Calculated properties

Task: estimate the r2SCAN+D3(BJ) result for the (0 0 1) face of cadmium tin oxide (CdSnO3) (Pnma) (film thickness 11.1 Å) (remark: doubtful: it includes the strain energy of another functional's geometry).
Answer: surface energy γ 1.6 J m-2

Task: estimate the PET-OMAD-S (machine-learned potential) result for the (0 1 0) face of AgInSn intermetallic (Amm2) (film thickness 3.5 Å).
Answer: surface energy γ 0.6 J m-2

Q: What does PET-OMat-S (machine-learned potential) give for the (110) surface of zinc-blende CdS (F-43m) (10.3 Å film)?
A: The surface energy γ is 0.4 J m-2.

Task: estimate the RPBE+D3 result for cubic KBH4(1 1 0) (F-43m) (film thickness 7.1 Å).
Answer: surface energy γ 0.3 J m-2

Q: What does GGA-PBE give for the (1 0 0) face of hafnium tin oxide (HfSnO4) (Cmmm) (film thickness 6.8 Å) (remark: doubtful: it includes the strain energy of another functional's geometry)?
A: The surface energy γ is 0.7 J m-2.

Q: What does PET-OMat-S (machine-learned potential) give for the (0 1 0) face of Co3Al4 intermetallic (Cm) (film thickness 4.1 Å)?
A: The surface energy γ is 2.0 J m-2.

Task: estimate the r2SCAN meta-GGA result for vacancy-ordered double perovskite Cs2TeCl6(1 1 1) (film thickness 18.7 Å) (remark: doubtful: it includes the strain energy of another functional's geometry).
Answer: surface energy γ 0.1 J m-2

Q: What does MACE-MPA-0 (machine-learned potential) give for the (11-20) surface of 2H-BaMnO3 (P63/mmc) (11.5 Å film) (remark: not the ground state)?
A: The surface energy γ is 0.8 J m-2.

Q: What does GGA-PBE give for the (110) surface of TiCu (P4/mmm) (7.4 Å film) (remark: doubtful: it includes the strain energy of another functional's geometry)?
A: The surface energy γ is 1.6 J m-2.

Q: What does GGA-PBE give for BaLiTeF(1 0 0) (P4/nmm) (film thickness 8.9 Å) (remark: doubtful: it includes the strain energy of another functional's geometry)?
A: The surface energy γ is 0.5 J m-2.

Task: estimate the PET-OMat-S (machine-learned potential) result for Nb2Cr2CN(0 1 0) (P21/m) (film thickness 9.1 Å).
Answer: surface energy γ 2.7 J m-2

Task: estimate the EAM (force field) result for the (10-10) face of PtAu intermetallic (R-3m) (film thickness 4.1 Å).
Answer: surface energy γ 1.6 J m-2

Q: What does SCAN give for the (010) surface of monoclinic HfO2 (P21/c) (10.3 Å film) (remark: doubtful: it includes the strain energy of another functional's geometry)?
A: The surface energy γ is 2.9 J m-2.

Q: What does GGA-PBEsol give for Hg(11-20) (P6/mmm) (film thickness 14.0 Å) (remark: doubtful: it includes the strain energy of another functional's geometry)?
A: The surface energy γ is 0.4 J m-2.

Q: What does GGA-PBE give for the (11-20) surface of CuPt-ordered InGaP2 (R3m) (8.1 Å film)?
A: The surface energy γ is 0.6 J m-2.

Q: What does RPBE give for L11 NiCu(11-20) (film thickness 6.2 Å) (remark: doubtful: it includes the strain energy of another functional's geometry)?
A: The surface energy γ is 2.1 J m-2.